an O vacancy near the o-Hf0.5Zr0.5O2(100)/a-SiO2 interface (5.7 Å into the amorphous SiO2 from interface 1) was studied in HISS (remark: one site in one model; shallow levels aren't counted; includes a wider rearrangement of the stack), where its most stable charge state for EF at the valence band maximum of orthorhombic Hf0.5Zr0.5O2 equals 2 e and its lowest-formation-energy charge state at the CBM of orthorhombic Hf0.5Zr0.5O2 equals 0.00 e.